## Cu$_2$SnS$_3$ (dicopper tin trisulfide) (Imm2), +1% biaxial strain in the (001) plane
HSE results
remark: doubtful
calculated energy band gap: 0.58 eV

## SiGe7 (P-4m2), at 4 GPa
DD-RSH-CAM results
calculated energy band gap: 0.77 eV

## CsCl-type NiMn, +3% uniaxial strain along [001]
BLYP results
calculated energy band gap: 0.00 eV
measured: unstrained NiMn (L1_0, P4/mmm): band gap 0 eV (a metal, no gap)

## ZrTaSi (P$\bar{6}$2m), on the lattice of ZrMoSi
HSE results
calculated energy band gap: 0.00 eV

## K$_2$Li$_2$SeTe (P4mm), +2.4% uniaxial strain along [110]
HSE results
calculated energy band gap: 3.21 eV

## CaRuO$_4$ (I4$_1$/a)
optB88-vdW results
remark: doubtful: the gap is so narrow that the bands may be crossed or inverted
calculated energy band gap: 0.10 eV

## Y4InGa3Se2 (Pm)
MS1 results
calculated energy band gap: 0.00 eV

## YPd$_2$Ge$_2$ (I4/mmm), +0.5% uniaxial strain along [100]
TPSS results
calculated energy band gap: 0.00 eV

## ReB2 (R-3m)
HSE results
calculated energy band gap: 0.00 eV

## Pb$_5$ZnSe$_6$ (C2/m), on the lattice of Pb5CdSe6
HISS+SOC results
calculated energy band gap: 0.94 eV

## NbAgCo$_4$ (F$\bar{4}$3m), on the lattice of NbAgCu4
HSEsol results
calculated energy band gap: 0.00 eV

## SrCu2SiSe4 (I-42m)
HSE results
calculated energy band gap: 1.77 eV

## Li2CdSnSe2Te2 (C2)
B3PW91 results
calculated energy band gap: 2.13 eV

## Mg$_2$HgZnTeSe$_3$ (Pmm2)
RS-DDH results
calculated energy band gap: 1.98 eV

## GaSc$_2$AlN$_4$ (Cm)
GGA-PBEsol results
calculated energy band gap: 0.93 eV

## BeH$_2$ (beryllium hydride) (I$\bar{4}$2d), -3.6% uniaxial strain along [100]
RS-DDH results
calculated energy band gap: 6.85 eV